Calculated properties

DFT-r2SCAN predicts that Ti2Rh2CoCuAl2 [P-4m2, no. 115] has an elastic constant C13 of 149.2 GPa, an elastic constant C33 of 248.9 GPa, an elastic constant C44 of 110.4 GPa, a highest spin moment of any atom of 1.421 μB, an orbital moment m_orb of the most strongly magnetic element of 0.034 μB and a ν_VRH of 0.306.
HSE06@PBE predicts that a sheet of InSe has an ionization potential of 6.37 eV.
DFT (LDA) gives TaNb2Co2Al7 [Cm, no. 8] (+1.5% [010] uniaxial strain, lateral dimensions fixed) a computed bandgap of 0.00 eV.
DFT-PBEsol gives PuPt3 [Pm-3m, no. 221] (remark: doubtful) a magnetic moment of 0.06 μ_B/atom.
DFT-HSE06 gives LuBiC3N6 [R3, no. 146] ((0001) biaxial strain, ε = +2%) (remark: doubtful) a harmonic average of the effective mass of holes over crystal directions of 2.411 mₑ.
DFT-PBEsol predicts that CsAgO2 [Pmmm, no. 47] has a volume per atom of 19.1 Å³ per atom.
DFT-PBEsol gives HfCoGa2 [Cmcm, no. 63] (+2% biaxial (100) strain at constant perpendicular cell length) a DOS near E_F (about ±0.2 eV) of 0.444 states/eV per atom, a ΔE vs. the undeformed cell of 11.79 meV/atom and an average in-plane stress (tensile positive) of 6.141 GPa.
DFT-PBEsol predicts that In5Ga3S8 [P3m1, no. 156] has an electron effective mass m* of 0.16 mₑ.
DFT (LDA) predicts that GdLiS2 [R-3m] (on the lattice of GdInS2) has a magnetic moment of 1.75 μ_B/atom.
rVV10 gives hafnium molybdate [P-3m1, no. 164] (remark: doubtful: it relaxed to a cell whose proportions differ from the given one's by over 8%) a computed lowest direct bandgap of 3.285 eV.
r²SCAN+D3(BJ) predicts that Sn2PtS6 [P-3m1, no. 164] has a computed lowest direct bandgap of 1.813 eV.
DFT-PBEsol gives In3Ga2P2As3 [Imm2] (-1.2% biaxial strain in the (010) plane) a volume per atom of 24.4 Å³ per atom.